Within PBEsol, W6PtCu [Pm-3] is found to have an enthalpy of formation of 0.12 eV atom⁻¹.
Within EAM (force field), Ti2CuAl [P4/mmm] (remark: doubtful: it relaxed to a cell whose proportions differ from the given one's by over 8%; without LO-TO splitting) is found to have a highest optical phonon frequency at Γ of 312 cm-1.
Within PBEsol, Al3TaO7 [C222_1] is found to have a mean atomic volume of 10.0 Å³/atom.
PdTe2 [Pa-3] was studied in rVV10 (remark: without LO-TO splitting), where its highest optical phonon frequency at Γ equals 146 cm-1.